Simulation summary

## ordered AlAs0.25Sb0.75 (I-42m, #121)
r²SCAN results
density: 4.101 g/cm³
mean distance to the nearest neighbour: 2.558 Å
lattice constant a: 6.057 Å
lattice constant c: 12.10 Å
mean distance from the Al site to its 4 nearest neighbours: 2.624 Å

## Li2GaMnSe4 (P2/m, #10), spins alternating (100) planes
PBEsol results
density: 5.108 g/cm³
mean distance to the nearest neighbour: 2.580 Å

## OsP4 (C2221, #20)
HSE06 results
density: 6.772 g/cm³
mean distance to the nearest neighbour: 2.204 Å
lattice constant a: 5.107 Å
lattice constant b: 10.61 Å
lattice constant c: 5.685 Å
mean distance from the Os site to its 6 nearest neighbours: 2.355 Å
measured: OsP4 (r (CdP4 type), P21/c): density 6.78 g/cm³ (298 K, X-ray density)

## Cs2BaPb2Te4 (C2/m, #12)
HSE06 results
density: 5.423 g/cm³
mean distance to the nearest neighbour: 3.238 Å
lattice constant a: 20.10 Å
lattice constant b: 4.680 Å
lattice constant c: 9.739 Å
β of the conventional cell: 117.4 °

## UCu2Ge2 (P4/nmm, #129)
PBEsol results
density: 10.42 g/cm³
mean distance to the nearest neighbour: 2.505 Å
lattice constant a: 4.092 Å
lattice constant c: 9.716 Å
mean distance from the Ge site to its first shell of neighbours: 2.400 Å

## CaAs2O4 (I4/mmm, #139)
r²SCAN results
density: 4.651 g/cm³
mean distance to the nearest neighbour: 1.975 Å
lattice constant a: 3.108 Å
lattice constant c: 18.77 Å
mean distance from the As site to its 6 nearest neighbours: 2.273 Å

## ordered BeGeP0.5Sb0.5As (P1, #1), P1 order with 67% unlike pairs
r²SCAN results
density: 4.724 g/cm³
mean distance to the nearest neighbour: 2.272 Å

## W2Co3NiSi6 (R3m)
r²SCAN results
density: 7.971 g/cm³
mean distance to the nearest neighbour: 2.302 Å
lattice constant a: 3.800 Å
lattice constant c: 38.56 Å
mean distance from the W site to its 10 nearest neighbours: 2.667 Å